Simulation summary

| Formula | Space group | Theory | Result |
|---|---|---|---|
| monoclinic MgZr2Au6 | C2/m | r²SCAN | DOS(EF) (with SOC) 0.38 per eV per atom |
| orthorhombic CuMnSn2Te5 | Cmc2_1 | r²SCAN+rVV10 | DOS(EF) (with SOC) 0.49 per eV per atom |
| MnNpO4 | Cmmm | r²SCAN+U | DOS(EF) (with SOC) 0.06 per eV per atom |
| orthorhombic Ta2Al5Ge5 | Cmcm | r²SCAN | DOS(EF) (with SOC) 0.19 per eV per atom |
| monoclinic Y2Au3Ga2 | C2/m | r²SCAN | DOS(EF) (with SOC) 0.45 per eV per atom |
| YSn2Bi | P4/mmm | r²SCAN+rVV10 | DOS(EF) (with SOC) 0.43 per eV per atom |
| ScGaSn | Cmcm | r²SCAN | DOS(EF) (with SOC) 0.50 per eV per atom |
| orthorhombic Ba3Hg10In | Immm | r²SCAN | DOS(EF) (with SOC) 0.46 per eV per atom |
| orthorhombic Y6Ni2Au | Immm | r²SCAN | DOS(EF) (with SOC) 1.00 per eV per atom |
| monoclinic Pa2Pu3ZrN6 | C2/m | r²SCAN | DOS(EF) (with SOC) 0.44 per eV per atom |
| Sr9Sb3N2 | P-3m1 | r²SCAN+rVV10 | DOS(EF) (with SOC) 0.19 per eV per atom |
| HfTi2Nb | P21/m | r²SCAN | DOS(EF) (with SOC) 1.08 per eV per atom; cohesive energy with SOC 5.35 eV per atom |
| TlCr2HfO8 | P2/c | r²SCAN+U | DOS(EF) (with SOC) 0.08 per eV per atom |
| orthorhombic HoNiSn | Pnma | r²SCAN | DOS(EF) (with SOC) 0.53 per eV per atom |
| WAlGe | P3212 | r²SCAN | DOS(EF) (with SOC) 0.55 per eV per atom |
| monoclinic Y6AsP2Te3 | C2/m | r²SCAN+rVV10 | DOS(EF) (with SOC) 0.38 per eV per atom |
| orthorhombic Au4In2SnBi | Fmmm | r²SCAN | DOS(EF) (with SOC) 0.39 per eV per atom |
| La2Rh4IrSb3 | P-4m2 | r²SCAN | DOS(EF) (with SOC) 0.74 per eV per atom |
| tetragonal MgTi2Pt3 | P4/mmm | r²SCAN | DOS(EF) (with SOC) 0.45 per eV per atom; cohesive energy with SOC 5.36 eV per atom |
| hexagonal Y3Mg3RhPt2 | P-62m | r²SCAN | DOS(EF) (with SOC) 0.60 per eV per atom; cohesive energy with SOC 4.54 eV per atom |
| monoclinic Th2Fe2Si2C | C2/m | r²SCAN | DOS(EF) (with SOC) 0.54 per eV per atom |
| tetragonal ScWRu2 | P4/mmm | r²SCAN | DOS(EF) (with SOC) 0.75 per eV per atom; cohesive energy with SOC 6.23 eV per atom |
| GdPaTe4 | Imm2 | r²SCAN+rVV10 | DOS(EF) (with SOC) 0.19 per eV per atom |
| rhombohedral BaPdPt2In4 | R-3m | r²SCAN | DOS(EF) (with SOC) 0.33 per eV per atom |